| crystal | symmetry | method | mean local plus induced spin moment per Ag atom [Bohr magnetons] |
|---|---|---|---|
| Rb$_2$AgCaF$_6$ | P4/mmm | r2SCAN | 0.96 |